GGA-PBEsol run on amorphous SiO₂ with 4.1 OH/nm², band of the antisymmetric deformation of CH3 bonded to O (6 modes per cell) at the reacting site after the step O-H* + Si(nPr)(OMe)3 → O-Si(OMe)3* + C3H8, 1.5 nm² cell (remark: not checked against measurements; one small patch, and a learned potential made the glass; the product may have lower forms) finished: out-of-plane IR intensity per cell = 17 km/mol
r2SCAN+rVV10 run on H–Si(100)(2×1) with one Si–H bond per dimer atom, band of the antisymmetric C-H stretch of CH3 bonded to N (one mode per cell) at the reacting site after the step Si-H* + Hf(NEtMe)4 → Si-NEtMe* + HfH(NEtMe)3, 1.2 nm² cell (remark: not checked against measurements; the product may have lower forms) finished: out-of-plane IR intensity per cell = 3.9 km/mol